DFT results

Compound, Space group, System, Theory, E_strained − E_unstrained [meV atom⁻¹], Half-trace of the in-plane stress tensor (compression negative) [GPa]
Zn8S7Se, P3m1, +0.75% biaxial strain in the (0001) plane, MACE-MPA-0 (machine-learned potential), 1.019, 1.042